DFT results

crystal; symmetry; functional; result
C4H17N8O4PS2; P-1, no. 2; r2SCAN+rVV10; "effective mass mn* for electrons 8° away from [1−10] 1.5 mₑ; effective mass mn* for electrons 6° away from [110] 18 mₑ"
Ca4BiAsI2; P2/m, no. 10; r2SCAN+rVV10; valence-band separation Ev1 − Ev2 0.24 eV
intermetallic Sr3Pt2Sn3; Cmcm, no. 63; r2SCAN; "R(450 nm) 46 %; R(550 nm) 43 %; R(633 nm) 45 %; R(650 nm) 46 %"
MgPtZn11; C2/m; r2SCAN; "unscreened Drude plasma energy 6.16 eV; minimum unscreened plasma energy over polarizations 5.73 eV; ħω of the lowest plasmon 12.44 eV; LSPR quality factor −ε′/ε″ (λ = 633 nm) 0.78; solar absorptance of an opaque sample 23 %; daylight transmittance of a 10 nm film 15 %"